Computed values

Formula; System; Theory; Distance of its centre of mass from the sheet's mid-plane [Å]; Lateral distance of its centre of mass from the defect's centre [Å]; Acute angle between the molecule's axis and the sheet's normal [degrees]; Bader charge of the molecule [e]; Shortest distance from the molecule's N to the sheet's O [Å]; N-N bond length in the molecule [Å]
one N2 molecule on free-standing graphene with a six-atom hole (one ring) whose 6 rim atoms are replaced by O; at the transition state for passing through; r2SCAN+rVV10; 0.01; 0.00; 0; 0.00; 2.88; 1.097